DFT results

- LiN₃ (C2/m, No. 12): r²SCAN+rVV10 smallest cell that fits Si(001) within 2% 44 Å², strain at the best simple match to Si(001) 20.0 %